Q: What does DFT (r2SCAN) give for P1 Pd1 Y1 (P6<sub>3</sub>/mmc) (remark: without LO-TO splitting)?
A: The highest Γ-point phonon frequency is 312 1/cm.

Task: estimate the DFT-PBEsol result for ScCoNiB2 (I-4m2) (remark: without LO-TO splitting).
Answer: highest Γ-point phonon frequency 572 1/cm

Task: estimate the DFT (r2SCAN) result for Co4 Fe1 Ni1 (P3m1).
Answer: atomic volume 10.9 Å3/atom

Q: What does DFT (LDA) give for O6 Pd1 Sr2 Zr1 (Fm-3m)?
A: The heat of formation is -2.80 eV atom⁻¹.